Task: estimate the BEEF-vdW result for a (10-10)-oriented surface of Hf2RuAl3 (space group P63/mmc) (13.6 Å film) (remark: doubtful: it includes the strain energy of another functional's geometry).
Answer: E_surf 1.83 J/m²